Calculated properties

With DFT-PBEsol, we obtain for Ca2AlTaO6 (Fm-3m) a polycrystalline shear modulus in the Voigt-Reuss-Hill approximation of 109.5 GPa, a VRH Young's modulus of 275.1 GPa, an elastic modulus C11 of 346.9 GPa, an elastic modulus C12 of 108.3 GPa, an elastic modulus C44 of 103.5 GPa and a highest Γ-point phonon frequency of the simulation cell of 910.3 cm^-1.

Calculations on WCo3Si4 (R3) with DFT-HSE06 yield a mean atomic volume of 12 Å³/atom.

Calculations on WPtCd (P4/nmm) with DFT-PBEsol yield a ΔEf of -0.2 eV per atom.

Calculations on ZnZr3 (Pmmn) (on the lattice of MgZr3) with DFT-r2SCAN yield an electron-phonon mass enhancement parameter λ of 0.771 and an electronic mean free path at T = 300 K of 1.575 nm.

Calculations on AuSnBi (P3m1) with DFT (LDA) yield a calculated energy band gap of 0.0 eV.

With DFT-r2SCAN, we obtain for Ta2NbN3 (Ima2) an electron-phonon mass enhancement parameter λ of 0.123 and an electronic mean free path at T = 300 K of 30.78 nm.

With DFT-PBEsol, we obtain for K6B2AsP3 (P1) a directionally averaged hole effective mass (harmonic mean) of 1.129 m_e, a polycrystalline shear modulus in the Voigt-Reuss-Hill approximation of 8.09 GPa, a VRH Young's modulus of 21.34 GPa, a highest Γ-point phonon frequency of the simulation cell of 1106 cm^-1, an enthalpy of mixing ΔH_mix from the C2/c end members K3BP2 and K3BAs2 of 0.318 meV atom⁻¹ and a νH of 0.318.

Calculations on Ca3Al2S6 (R3) with HSE12s yield a calculated minimum direct energy gap of 3.310 eV.

With DFT-PBEsol, we obtain for Cd2GeSiP4 (I-4) a frequency of the lowest Γ-point optical mode (negative values denote imaginary frequencies) of 62.05 cm^-1, a Tr(κL)/3 at 300 K of 12.87 W/(m K), a κL (⊥ c, 300 K) of 13.19 W/(m K), a κph ∥ c at 300 K of 12.23 W/(m K) and an average lattice thermal conductivity of the isotopically pure crystal at 300 K of 13.22 W/(m K).

With r2SCAN+SOC, we obtain for SnGe2C (R3m) (at 4 GPa) a density of states within about 0.2 eV of the Fermi energy of 0.036 states/eV per atom.

With DFT-PBEsol, we obtain for Ga4BSb5 (Imm2) a frequency of the lowest Γ-point optical mode (negative values denote imaginary frequencies) of 46.52 cm^-1.

Calculations on La2PtGe3 (Imm2) (lattice parameters set to La2PtSi3 values) with PET-OMAD-S (machine-learned potential) yield a frequency of the lowest Γ-point optical mode (negative values denote imaginary frequencies) of -33.20 cm^-1.

With rVV10, we obtain for CaAu2F8 (C2/m) (remark: without LO-TO splitting) a highest phonon wavenumber at q = 0 (without LO–TO splitting) of 564 cm^-1.

With rMS-RPBEl, we obtain for Sr2AuP (R3m) a ΔEf of -0.9 eV per atom.

With DFT-PBEsol, we obtain for Y3Ag4InSe8 (C2/m) a mean atomic volume of 29 Å³/atom.

Calculations on zinc-blende InSb (F-43m) (+2.4% uniaxial strain along [001]) with WC yield an elastic strain energy of 2.103 meV atom⁻¹ and a σ (uniaxial, tension positive) of 0.923 GPa.